First-principles data

compound, space group, system, method, remark, result
W2MoGeSi5(010), Cm, film 9.1 angstroms in thickness, GGA-PBEsol, -, "near-Fermi-level density of states (DOS, window half-width ≈ 0.2 eV) 0.531 states/eV per atom"
Fe2Co5(100), C2/m, film 4.1 angstroms in thickness, revPBE, -, "near-Fermi-level density of states (DOS, window half-width ≈ 0.2 eV) 0.936 states/eV per atom; spin polarisation near the Fermi level -67.18 %; largest local spin magnetic moment μ_spin 2.763 Bohr magnetons"
TiNbGe2Si2, C2, "(100) surface, 8.5 Å film", r²SCAN, "doubtful: the k-mesh, or the interpolation on it, may be too coarse", "near-Fermi-level density of states (DOS, window half-width ≈ 0.2 eV) 0.550 states/eV per atom"
RuNi(100), C2/m, film 16.7 angstroms in thickness, GGA-PBEsol, -, "near-Fermi-level density of states (DOS, window half-width ≈ 0.2 eV) 1.232 states/eV per atom"
AuZr2, I4/mmm, "(001) surface, 11.4 Å film", LDA (VWN), -, "near-Fermi-level density of states (DOS, window half-width ≈ 0.2 eV) 1.325 states/eV per atom"
WCo3, Pm-3m, "(111) surface, 4.1 Å film", GGA-PBE, -, "near-Fermi-level density of states (DOS, window half-width ≈ 0.2 eV) 1.186 states/eV per atom; spin polarisation near the Fermi level -63.44 %; largest local spin magnetic moment μ_spin 0.862 Bohr magnetons"
Ti2O, -, "film, in (10-11) orientation,, film thickness ~11 Å", r²SCAN, -, "near-Fermi-level density of states (DOS, window half-width ≈ 0.2 eV) 0.534 states/eV per atom"
rock-salt HfN(110), Fm-3m, film 9.5 angstroms in thickness, LDA, -, "near-Fermi-level density of states (DOS, window half-width ≈ 0.2 eV) 0.429 states/eV per atom"
RbAu4In2(101), I4/mcm, film 15.1 angstroms in thickness, r2SCAN+SOC, -, "near-Fermi-level density of states (DOS, window half-width ≈ 0.2 eV) 0.327 states/eV per atom"
TaMoN2(11-20), P6_3/mmc, film 5.8 angstroms in thickness, GGA-PBE, -, "near-Fermi-level density of states (DOS, window half-width ≈ 0.2 eV) 0.413 states/eV per atom"
Ta2NbGe4Si2, -, "film, in (001) orientation,, with a thickness of about 13 Å, orientation given in the ordered crystal's own axes", r²SCAN, -, "near-Fermi-level density of states (DOS, window half-width ≈ 0.2 eV) 0.643 states/eV per atom"
Pt2Si3(0001), P6_3/mmc, film 18.1 angstroms in thickness, GGA-PBEsol, -, "near-Fermi-level density of states (DOS, window half-width ≈ 0.2 eV) 0.305 states/eV per atom"
PtCuAl4, I422, "(100) surface, 6.1 Å film", GGA-PBE, -, "near-Fermi-level density of states (DOS, window half-width ≈ 0.2 eV) 0.448 states/eV per atom"
CrP, -, "film, in (001) orientation,, about 9 Å thick, with arsenic in place of the outermost phosphorus", GGA-PBEsol, -, "near-Fermi-level density of states (DOS, window half-width ≈ 0.2 eV) 0.784 states/eV per atom; spin polarisation near the Fermi level -4.30 %; largest local spin magnetic moment μ_spin 1.715 Bohr magnetons"
LuScPt2Bi2, R3m, "(11-20) surface, 7.0 Å film", GGA-PBE, doubtful, "near-Fermi-level density of states (DOS, window half-width ≈ 0.2 eV) 0.290 states/eV per atom"
AgAl(11-20), R-3m, film 5.8 angstroms in thickness, PBE+D3(BJ), -, "near-Fermi-level density of states (DOS, window half-width ≈ 0.2 eV) 0.309 states/eV per atom"
Sr2CuO2I2, I4/mmm, "nanosheet, thickness 1 layer", PBE+D3(BJ), doubtful, "near-Fermi-level density of states (DOS, window half-width ≈ 0.2 eV) 0.140 states/eV per atom"
CsCl-type FeRh(110), -, film 4.3 angstroms in thickness, GGA-PBE, -, "near-Fermi-level density of states (DOS, window half-width ≈ 0.2 eV) 0.749 states/eV per atom; spin polarisation near the Fermi level -50.11 %; largest local spin magnetic moment μ_spin 3.287 Bohr magnetons"
orthorhombic FeB4(010), -, film 7.9 angstroms in thickness, GGA-PBEsol, -, "near-Fermi-level density of states (DOS, window half-width ≈ 0.2 eV) 0.324 states/eV per atom; spin polarisation near the Fermi level -16.36 %; largest local spin magnetic moment μ_spin 0.472 Bohr magnetons"
Sn4As3, R-3m, -, GGA-PBEsol, doubtful, "near-Fermi-level density of states (DOS, window half-width ≈ 0.2 eV) 0.362 states/eV per atom"
WSi2, -, "film, in (0001) orientation,, about 9 Å thick, with copper in place of the outermost silicon", GGA-PBE, -, "near-Fermi-level density of states (DOS, window half-width ≈ 0.2 eV) 0.711 states/eV per atom"
Sc3Cd, P63/mmc, "(0001) surface, 10.4 Å film", WC, -, "near-Fermi-level density of states (DOS, window half-width ≈ 0.2 eV) 1.842 states/eV per atom"
TiMoSi2, P-6m2, -, GGA-PBE, -, "near-Fermi-level density of states (DOS, window half-width ≈ 0.2 eV) 0.514 states/eV per atom; Fermi-surface average of vF 4.093 10⁵ m/s"
AuCuSn2(001), Pnnm, film 8.6 angstroms in thickness, GGA-PBEsol, doubtful, "near-Fermi-level density of states (DOS, window half-width ≈ 0.2 eV) 0.362 states/eV per atom"
LiPdAgIn(110), F-43m, film 6.8 angstroms in thickness, GGA-PBEsol, -, "near-Fermi-level density of states (DOS, window half-width ≈ 0.2 eV) 0.540 states/eV per atom"
ZrPtS2Te2, Pm, "sheet, 1 layer", r²SCAN, -, "near-Fermi-level density of states (DOS, window half-width ≈ 0.2 eV) 0.280 states/eV per atom"
TiPtSi2, -, "film, in (010) orientation,, ~9 Å thick, indexed on the ordered crystal's axes, outermost Si replaced by Ge", GGA-PBE, -, "near-Fermi-level density of states (DOS, window half-width ≈ 0.2 eV) 0.604 states/eV per atom"
IrCuAl4, R-3m, "(11-20) surface, 6.2 Å film", GGA-PBE, -, "near-Fermi-level density of states (DOS, window half-width ≈ 0.2 eV) 0.523 states/eV per atom"
WGeSi, -, "film, in (010) orientation,, film thickness ca. 8 Å, Miller indices {001} referred to the underlying tetragonal lattice", r2SCAN+rVV10, -, "near-Fermi-level density of states (DOS, window half-width ≈ 0.2 eV) 0.540 states/eV per atom"
NiAuCu2In2(11-20), P3m1, film 8.8 angstroms in thickness, GGA-PBEsol, -, "near-Fermi-level density of states (DOS, window half-width ≈ 0.2 eV) 0.411 states/eV per atom"
Co, Fm-3m, "(111) surface, 8.1 Å film", optB88-vdW, -, "near-Fermi-level density of states (DOS, window half-width ≈ 0.2 eV) 0.845 states/eV per atom; spin polarisation near the Fermi level -64.18 %; largest local spin magnetic moment μ_spin 1.693 Bohr magnetons"
HfZrN2, P-6m2, "(11-20) surface, 7.9 Å film", GGA-PBE, -, "near-Fermi-level density of states (DOS, window half-width ≈ 0.2 eV) 0.539 states/eV per atom"